First-principles data

DFT (PBE) predicts that AuPdSn8 in #21 has an average distance between Pd and its 8 nearest neighbours of 2.834 Å.

DFT (PBEsol) gives NiPd2RuSi8 in #8 an average distance between Pd and its 8 nearest neighbours of 2.481 Å.